Mn at the Σ11 (113)[1-10] symmetric tilt grain boundary in fcc Ir, one solute atom per 0.86 nm² by GGA-PBEsol (remark: the same calculation in r2SCAN missed its lab check) → E_seg,min (from a bulk Ir substitutional site, negative if bound) -0.05 eV
Si at the coincidence interface of Ir(111) with N-terminated TiN(111), most stable interstitial site, one solute atom per 1.02 nm², matched at 16:13 surface cells, rotated by 13.9°, TiN strained by 0.8% and 0.8% by r²SCAN (remark: not checked against measurements; an idealized interface, with no sites tried inside the TiN) → solute segregation energy, referenced to a substitutional site in bulk Ir (negative values favour segregation) -1.12 eV
Th at the coincidence interface of Ir(111) with bcc Ta(110), one solute atom per 0.77 nm², with Ta strained 0.8% and -1.3% to fit a 6:5 surface-cell match at 19.5° rotation by GGA-PBEsol (remark: not checked against measurements; an idealized interface, with no sites tried inside the Ta) → E_seg,min (from a bulk Ir substitutional site, negative if bound) -0.73 eV